DFT results

- GaAlAs<sub>2</sub> (P-4m2) doped with selenium to 6.8×10²⁰ cm⁻³ (3.12% of the arsenic sites), ordered alloy, periodic array of neutral dopants, at the undoped r2SCAN lattice, no spin-orbit coupling: HSE06 on r2SCAN geometries (remark: not checked against measurements) Γ-valley offset from the conduction band edge in the undoped material 0.051 eV, doping-induced shift of the Γ valley relative to the conduction band edge -0.013 eV, height of the conduction valley at 0.94 of the Γ-to-M distance above the conduction band minimum in the pristine host 0.254 eV, change upon doping in the energy offset from the CBM of the conduction valley at fractional position 0.94 on the path from Γ to M 0.035 eV